r²SCAN gives PdFe (#51) a log moment slope with log volume of 0.31 and a hydrostatic bulk modulus of 174 GPa.

r2SCAN+U predicts that PdFe$_{2}$Ba$_{3}$O$_{9}$ (#164) has a largest spin moment within a sphere of 3.66 μB.

r²SCAN gives AuMg$_{7}$ (#225) a reflectance (450 nm) of 87 %, a reflectance (550 nm) of 87 %, a reflectance (633 nm) of 87 % and a reflectance (650 nm) of 87 %.

r²SCAN predicts that GaAuCuMn (#216) has an absorption of a small sphere in water (400 to 700 nm) of 20 μm²/μm³ and an absorption of a small sphere in water (700 to 1350 nm) of 5.4 μm²/μm³.

r²SCAN gives IrP$_{4}$ (#14) a plasma frequency of 3.62 eV, a rms Fermi velocity of 7.45 ×10⁵ m/s, a resistivity times mean free path of 29.9 ×10⁻¹⁶ Ω m², a lowest plasma frequency of 1.40 eV, a highest plasma frequency of 4.37 eV and a resistivity times mean free path along best axis of 21.3 ×10⁻¹⁶ Ω m².

HSE06 predicts that SnZn$_{2}$As$_{3}$ (#9) has a computed band gap of 0.0 eV.

r2SCAN+rVV10 gives YLaLi$_{2}$Te$_{4}$ (#10) a distance to the next valence band of 0.06 eV.

r²SCAN gives GaZn$_{3}$Rh (#198) an interband ε2 (3 eV) of 18 and an interband ε2 (5 eV) of 9.8.

HSE06 predicts that Sc$_{4}$Au$_{3}$LaO$_{12}$ (#204) has a computed least direct gap of 3.63 eV, a computed band gap with spin-orbit coupling of 3.49 eV and a computed least direct gap with spin-orbit coupling of 3.65 eV.

r²SCAN gives BaZr$_{4}$As$_{6}$O$_{24}$ (#148) an elastic constant (C11) of 75.4 GPa, an elastic constant (C12) of 10.4 GPa, an elastic constant (C13) of 41.8 GPa, an elastic constant (C33) of 129 GPa, an elastic constant (C44) of 51.0 GPa and an elastic constant (C14) of -10.0 GPa.

HSE06 gives Fr2NaTmCl6 (Fm-3m) (remark: 4f levels left out) a computed band gap of 6.7 eV.

r²SCAN predicts that Ca2Ni3Zn2 (C2/m) has a formation energy of -0.1 eV/atom.

r2SCAN+rVV10 predicts that CuPdSr$_{2}$Sb$_{2}$ (#187) has a volume of 26 Å³/atom.

r2SCAN+rVV10 shifted to the HSE06 gap gives Li$_{2}$CsBrCl$_{2}$ (#63) a refractive index at long wavelengths of 1.64, an electronic permittivity of 2.68, a refractive index at 589 nm of 1.66, a birefringence at long wavelengths of 0.013, a birefringence at 589 nm of 0.014 and a Abbe number of 47.

r2SCAN+rVV10 predicts that CrTeSe (P3m1) has an electrons per atom (filled shells, Cr 3d) of 4.9, a band centre from the Fermi level (filled shells, Cr 3d) of -1.99 eV, an electrons per atom (filled shells, Te 5s) of 1.9, a band centre from the Fermi level (filled shells, Te 5s) of -10.92 eV, an electrons per atom (filled shells, Te 5p) of 4.2 and a band centre from the Fermi level (filled shells, Te 5p) of -2.48 eV.

r²SCAN predicts that CoZr (#62) has a plasma frequency of 2.58 eV, a rms Fermi velocity of 3.06 ×10⁵ m/s, a resistivity times mean free path of 24.1 ×10⁻¹⁶ Ω m², a lowest plasma frequency of 2.40 eV, a highest plasma frequency of 2.74 eV and a resistivity times mean free path along best axis of 22.1 ×10⁻¹⁶ Ω m².

r²SCAN predicts that V$_{2}$CuTe$_{4}$ (#6) (remark: metallic, and in good metals electrons carry most of the heat) has a bulk over shear modulus of 2.16, a longitudinal sound speed of 3.58 km/s, a transverse sound speed of 1.92 km/s, a mean sound speed of 2.14 km/s, a Debye temperature of 218 K and a minimum lattice thermal conductivity of 0.48 W/(m K).

r²SCAN gives recoil-free γ-ray resonance absorption by iridium-193 in Zn$_{8}$Ir$_{4}$Sr (#139) an isomer shift against Ir metal (Ir) of -0.29 mm/s.

r²SCAN predicts that HfUN$_{2}$ (#166) has a resistivity times mean free path along worst axis of 17.1 ×10⁻¹⁶ Ω m² and a spin polarisation of current of -14 %.

r²SCAN gives Al$_{2}$CoLa$_{5}$ (#55) an electrons per atom (filled shells, La 5d) of 2.2, a band centre from the Fermi level (filled shells, La 5d) of -1.33 eV, an electrons per atom (filled shells, La 4f) of 0.1, a band centre from the Fermi level (filled shells, La 4f) of -1.07 eV, an electrons per atom (filled shells, Co 3d) of 7.9 and a band centre from the Fermi level (filled shells, Co 3d) of -1.69 eV.

r²SCAN gives Sc2HfRh3 (P4/mmm) a computed band gap of 0.0 eV.

r²SCAN gives In2MoTeO8 (Cmmm) an elastic constant (C11) of 376 GPa, an elastic constant (C12) of -12.4 GPa, an elastic constant (C13) of 91.0 GPa, an elastic constant (C22) of 254 GPa, an elastic constant (C23) of 71.1 GPa and an elastic constant (C33) of 377 GPa.

r2SCAN+rVV10 gives recoil-free γ-ray resonance absorption by tin-119 in Sn$_{3}$BrCl$_{5}$ (#12) a mean isomer shift against CaSnO3 or SnO2 of 4.15 mm/s.

HSE06 predicts that YLa$_{3}$O$_{6}$ (#206) has a computed band gap of 4.5 eV.